Simulation summary

With PET-OMat-S (machine-learned potential), we obtain for La₂YScO₆ [P4/mmm] (3 GPa) an average volume per atom of 14.5 Å^3/atom.
With MACE-MPA-0 (machine-learned potential), we obtain for Co2Ni3Si10 [Immm] a bulk modulus of 187 GPa.
Calculations on a 2D sheet of BiSb₃Te₆ (in-plane ε_xx = ε_yy = +3%) with HSEsol yield a computed energy gap of 0.76 eV.
With PET-OMAD-S (machine-learned potential), we obtain for Li₂TaAsO₆ [R-3] a lowest q = 0 optical phonon frequency ν_opt (minus sign if imaginary) of 83.77 cm⁻¹.
With WC, we obtain for B2 MgLa [Pm-3m] an average DOS within approximately ±0.2 eV of the Fermi level of 1.019 states/eV per atom, an average electron speed at the Fermi level of 3.701 10⁵ m/s, a VRH shear modulus G of 21.25 GPa, an aggregate Young's modulus Y (VRH) of 53.57 GPa, an elastic stiffness constant C11 of 48.60 GPa and an elastic stiffness constant C12 of 31.55 GPa.
Calculations on Ag₂CuSn [Pmm2] with RPBE yield an average volume per atom of 18.9 Å^3/atom.
Calculations on Cd₃SSeTe [P3m1] with PBEsol0 yield a computed energy gap of 1.16 eV.
With DFT (PBEsol), we obtain for WMo₂N₃ [P6₃/mmc] an average DOS within approximately ±0.4 eV of the Fermi level of 0.453 states/eV per atom and a ΔE vs. P-6m2 order of -2.357 meV atom⁻¹.
With PET-OMAD-S (machine-learned potential), we obtain for NbSiGeC [R3m] an average volume per atom of 16.7 Å^3/atom.
Calculations on W2Al5N7 [P-6m2] with PET-OMat-S (machine-learned potential) yield a lowest q = 0 optical phonon frequency ν_opt (minus sign if imaginary) of -186.0 cm⁻¹.
Calculations on olivine-type beryllium aluminium oxide (under +1.12% shear between [001] and [100]) with DFT (PBE) yield a hole effective mass m_h* harmonically averaged over directions of 1.136 mₑ, a total energy per atom referenced to zero strain of 0.454 meV atom⁻¹ and a tangential stress of 1.550 GPa.
With DFT (LDA), we obtain for YSiGeNbS₈ [I-4m2] (biaxial ε_∥ = -2%, (001) plane) a total energy per atom referenced to zero strain of 8.734 meV atom⁻¹ and an average in-plane stress (σ_xx + σ_yy)/2 (tensile > 0) of -3.369 GPa.
Calculations on KCuH₂O₂ [C2] (2.5 GPa) with DFT (PBEsol) yield an a-axis lattice constant of 7.016 Å, a c of 3.779 Å, a mass per unit volume of 3.139 g/cc, an average nearest-neighbor distance of 1.395 Å and a volumetric strain of -12.43 %.
With r2SCAN+D4, we obtain for BiInS₂Te [Imm2] (1 GPa) an average volume per atom of 30.7 Å^3/atom.
With hybrid DFT (HSE06), we obtain for Cu2TaNbO6 [R3] a computed energy gap of 1.72 eV.
With PBE+D3(BJ)+SOC, we obtain for CuAu [Pm-3m] (lattice parameters set to CuZn values) an average DOS within approximately ±0.2 eV of the Fermi level of 0.267 states/eV per atom and an average electron speed at the Fermi level of 12.57 10⁵ m/s.